r²SCAN predicts that Au$_{5}$Sr$_{4}$Ge$_{2}$ [P2/m] has a width of hyperbolic range of 0.45 eV and a mean interband ε2 from 800 to 2500 nm of 29.
r²SCAN gives AgPd$_{14}$Ge [Amm2] a mean Bader basin volume (Pd) of 15.2 Å³, a mean Bader basin volume (Ag) of 14.5 Å³ and a mean Bader basin volume (Ge) of 13.7 Å³.
r²SCAN predicts that Rh$_{2}$YLa [Amm2] has an electrons per atom (filled shells, Rh 4d) of 8.4 and a band centre from the Fermi level (filled shells, Rh 4d) of -2.02 eV.
r²SCAN predicts that Zn$_{4}$PtRh$_{3}$ [R$\bar{3}$m] has a resistivity times mean free path along worst axis of 10.5 ×10⁻¹⁶ Ω m².
r2SCAN+rVV10 shifted to the HSE06 gap gives C$_{8}$H$_{9}$NO$_{6}$ [Pc] an onset of direct absorption at 1 per μm of 4.06 eV, a theoretical onset above band gap of 0.00 eV, an onset of direct absorption at 10 per μm of 4.12 eV, a direct absorption at 589 nm of 0.00 per μm and an efficiency of an ideal solar cell 0.5 μm thick by direct absorption of 0.0 %.
r²SCAN gives Al$_{4}$AgMg [C2/m] a wavelength (dip in reflectance) of 630 nm and a reflectance (dip in reflectance) of 77 %.
r²SCAN predicts that SnCu$_{4}$Sr$_{2}$As$_{3}$ [P$\bar{4}$m2] has a volume of 19 Å³ per atom.
r²SCAN predicts that Zr$_{4}$SiC$_{2}$P [P$\bar{6}$m2] has a states at the Fermi level of 0.34 per eV per atom.
r²SCAN predicts that Ta4NbMn5 [P4/mmm] has a unscreened plasma energy of free electrons of 4.47 eV, a least unscreened plasma energy over polarisations of 4.13 eV, a lowest plasmon of 22.29 eV, a sunlight absorbed by an opaque piece of 43 %, a daylight through a 10 nm film of 10 % and a width of hyperbolic range of 0.00 eV.
r2SCAN+rVV10 predicts that InBaNaS$_{3}$ [Cmcm] has a mean electron mass of 0.45 electron masses.
r2SCAN+rVV10 gives BaYTe2 [R-3m, #166] a volume of 35 Å³ per atom.
r2SCAN+U predicts that FeV3O8 [P-1] has an elastic constant (C44) of 79.2 GPa, an elastic constant (C55) of 65.6 GPa, an elastic constant (C66) of 58.6 GPa, an elastic constant (C14) of -0.1 GPa, an elastic constant (C15) of -7.4 GPa and an elastic constant (C16) of 2.0 GPa.
r²SCAN gives monoclinic double perovskite NbHoSr$_{2}$O$_{6}$ an elastic constant (C11) of 246 GPa, an elastic constant (C12) of 117 GPa, an elastic constant (C13) of 94.0 GPa, an elastic constant (C22) of 250 GPa, an elastic constant (C23) of 84.4 GPa and an elastic constant (C33) of 273 GPa.
r²SCAN gives ScAg$_{2}$LuO$_{4}$ [P$\bar{3}$m1] a volume of 15 Å³ per atom.
r²SCAN predicts that ordered Ag$_{2}$In$_{0.5}$Ga$_{0.5}$ [C2/m] has a plasma frequency of 7.53 eV, a rms Fermi velocity of 11.7 ×10⁵ m/s, a resistivity times mean free path of 10.5 ×10⁻¹⁶ Ω m², a lowest plasma frequency of 7.02 eV, a highest plasma frequency of 8.15 eV and a resistivity times mean free path along best axis of 9.06 ×10⁻¹⁶ Ω m².
r²SCAN gives GaVMn$_{2}$ [Fm$\bar{3}$m] a states at the Fermi level per eV per atom of its element (Mn 3d) of 0.45, a states at the Fermi level per eV per atom of its element (V 3d) of 0.47, a states at the Fermi level per eV per atom of its element (Ga 4s) of 0.042 and a states at the Fermi level per eV per atom of its element (Ga 4p) of 0.29.
r²SCAN gives FeCrGe$_{2}$ [P2$_{1}$] a site moments (Cr) of 2.02 μB and a site moments (Fe) of 2.33 μB.
r²SCAN predicts that HfZnMgO$_{4}$ [Imma] has an electron density of states mass of 0.40 m_e, an effective density of conduction states at 300 K of 6.4e+18 per cm³, a distance to the next conduction band of 0.79 eV, a hole mass of 2.2 m_e, a hole density of states mass of 6.0 m_e and an effective density of valence states at 300 K of 3.7e+20 per cm³.
r2SCAN+U predicts that SrV4O10 [P-1] has a field gradient Vzz (Sr) of -4.60 ×10²¹ V/m², a field gradient's asymmetry (Sr) of 0.42, a quadrupole coupling size (Sr) of 33.9 MHz and a highest NQR line (Sr) of 5.57 MHz.
r²SCAN predicts that Ti2Pt2AlSb [I-42d] has an electrons per atom (filled shells, Sb 5s) of 1.6, a band centre from the valence band top (filled shells, Sb 5s) of -10.01 eV, an electrons per atom (filled shells, Sb 5p) of 3.7 and a band centre from the valence band top (filled shells, Sb 5p) of -3.58 eV.
r²SCAN gives Pd$_{2}$LaSr [P2$_{1}$/m] a shear modulus of 19.3 GPa, a Young's modulus of 51.6 GPa, a Poisson ratio of 0.34, a density of 6.86 g/cm³, a hydrostatic bulk modulus of 52.3 GPa and a universal anisotropy index of 0.66.
r²SCAN gives Cu$_{3}$Ba$_{7}$ [P6$_{3}$mc] a mean Bader charge (Ba) of 0.69 e and a mean Bader charge (Cu) of -1.58 e.
r2SCAN+rVV10 predicts that Y$_{3}$Sb [P4$_{2}$/n] has a volume of 30 Å³ per atom.
r2SCAN+U gives Cr$_{10}$Ni$_{3}$O$_{18}$ [P$\bar{3}$] a distance to the next valence band of its spin of 0.00 eV.